When the aqueous cleavage of the Ta-O bond of TaO(OH)2-OTaO(OH)2 (a cluster model of Ta2O5) by HO2⁻ (keeping its O-O bond) (3 further explicit waters, etchant at 1 mol/L, a path on which the metal first binds the new group) is calculated with r²SCAN-D4/SMD//B3LYP-D4 (remark: this method missed its lab check; includes the metal's uptake of water; the metal may hold too few waters; forms with a further bridge, which can be much lower, were left out), the Gibbs energy of the fourth transition state relative to the separated reactants (2 H transfers, 25 °C) is -122.3 kJ/mol, the Gibbs energy of the fourth intermediate relative to the separated reactants (with the bond whole and a new group other than water on the metal, 25 °C) is -158.4 kJ/mol and the Gibbs energy of the product complex relative to the separated reactants (25 °C) is -135.6 kJ/mol. We ran HSE06 on an Y-for-Ge substitution (Y_Ge) in rutile germanium oxide (charge +1, spin 1, about C2v symmetry, nucleus: O with 2 Ge at 1.82 Å and 1 Y at 2.11 Å, 2.88 Å from the atom with the most spin, mean of 2 alike) (remark: the sign means little, as η is near 1) and found that its quadrupole coupling eQVzz/h of ¹⁷O is -5.85 MHz and its field-gradient asymmetry η is 0.92. When Zn on Al's site in α-Al2O3 in R-3c (charge -1) is calculated with r²SCAN + T-matrix (remark: not checked against measurements; the defect's scattering is probably a little low; a charged defect's resonance can depend on the cell's size), the lowest resonant phonon-scattering frequency (sharp or broad, from the scattering phase shifts) is 4.6 THz. We ran r²SCAN on HSE06 geometries on Fe on Mg's site in MgO in Fm-3m (charge +2, spin 2, about D4h symmetry, nucleus: O with 1 Fe at 2.09 Å and 5 Mg at 2.11 to 2.16 Å, 2.09 Å from the atom with the most spin, mean of 2 alike) (remark: in a test radical the isotropic part was over 25% off the all-electron value) and found that its isotropic ¹⁷O hyperfine coupling a is -16.5 MHz and its axial ¹⁷O hyperfine coupling b (A∥ = a + 2b) is -4.62 MHz.